Simulation summary

At the PBEsol level, CoNiCu in Imm2, no. 44 shows a Poisson's ratio (Hill average) of 0.310, a longitudinal speed of sound in a polycrystal of 5.944 km/s, a transverse speed of sound in a polycrystal of 3.119 km/s and an elastic Debye temperature of 471.3 K.